With LDA, we obtain for NiAs-type BeTe (space group P6₃/mmc) a DOS within ~0.2 eV of EF of 0.163 states/eV per atom and a Fermi velocity averaged over the Fermi surface of 5.338 10⁵ m/s. Calculations on BaPbTa₂S₆ (space group P4/mmm) with vdW-DF3-opt1 (remark: doubtful) yield a DOS within ~0.2 eV of EF of 0.314 states/eV per atom. With PBEsol, we obtain for RhPd (space group I4₁/amd) (+3% [001] uniaxial strain) a DOS within ~0.2 eV of EF of 1.755 states/eV per atom, a Fermi velocity averaged over the Fermi surface of 3.049 10⁵ m/s, an energy relative to the unstrained structure of 8.587 meV/atom and an axial stress under uniaxial loading (tensile positive) of 6.545 GPa. With r2SCAN+SOC, we obtain for L12 ScIr₃ (space group Pm-3m) a DOS within ~0.2 eV of EF of 0.992 states/eV per atom. With MS2, we obtain for ordered In₀.₇₅Ga₀.₂₅Sn (space group Cmmm) (remark: doubtful: the k-mesh, or the interpolation on it, may be too coarse) a DOS within ~0.2 eV of EF of 0.495 states/eV per atom. With MS0, we obtain for Zr4N5 (space group I4/m) (+1.6% biaxial strain in the (001) plane) a DOS within ~0.2 eV of EF of 0.217 states/eV per atom. With r2SCAN, we obtain for Y₃Rh₂LiIn₃ (space group P-62m) a DOS within ~0.2 eV of EF of 0.544 states/eV per atom. With vdW-DF, we obtain for HfZrVS₆ (space group R3) (cell parameters taken from HfZrVSe₆) a DOS within ~0.2 eV of EF of 0.534 states/eV per atom, a spin polarisation of the electronic states near the Fermi level of 99.13 % and a maximum spin magnetic moment on a single atom of 1.112 Bohr magnetons. With sX-LDA, we obtain for ScPt₂Zn (space group P4/mmm) a DOS within ~0.2 eV of EF of 0.222 states/eV per atom. With HSE06, we obtain for Mg₂Ni₂Si₃ (space group C2/m) (8 GPa) a DOS within ~0.2 eV of EF of 0.211 states/eV per atom. Calculations on Ca₆Y₂O (space group Fm-3m) (cell parameters taken from Ca₆Sc₂O) with HSE06 yield a DOS within ~0.2 eV of EF of 0.824 states/eV per atom. Calculations on ZrNbVN₃ (space group Imm2) (-2.4% (001) biaxial strain, out-of-plane dimension fixed) with PBEsol yield a DOS within ~0.2 eV of EF of 0.511 states/eV per atom, a maximum spin magnetic moment on a single atom of 0.019 Bohr magnetons, an energy relative to the unstrained structure of 25.80 meV/atom and a mean in-plane stress σ∥ (positive = tensile) of -17.90 GPa. Calculations on BaSbAs (space group P2₁/m) (+1% [001] uniaxial strain) with PBEsol (remark: doubtful) yield a DOS within ~0.2 eV of EF of 0.320 states/eV per atom. Calculations on Ag2AuSb4 (space group C2/m) (-0.5% biaxial strain in the (001) plane) with HISS yield a DOS within ~0.2 eV of EF of 0.428 states/eV per atom. Calculations on Zr₂MnIr₂RhAl₂ (space group P-4m2) with PBEsol yield a DOS within ~0.2 eV of EF of 0.312 states/eV per atom. With r2SCAN, we obtain for ordered Ti₀.₈Zr₀.₂Fe (space group P4/mmm) a DOS within ~0.2 eV of EF of 0.299 states/eV per atom.